- a-InGaZnO (In:Ga:Zn = 1:2:1), O atom (bonded to 1 In, 2 Ga and 1 Zn; 2.49 Å from the defect) at an O vacancy (charge 0; the missing O was bonded to 1 Ga and 3 Zn; nearest metals Zn at 1.5 Å, Zn at 1.6 Å, Zn at 1.6 Å, Ga at 2.7 Å and In at 3.5 Å): DFT (r2SCAN) (remark: such values missed their lab check; a learned potential made the glass; the sign means little, as η is near 1) quadrupole coupling C_Q of ¹⁷O -2.60 MHz, field-gradient asymmetry η 0.93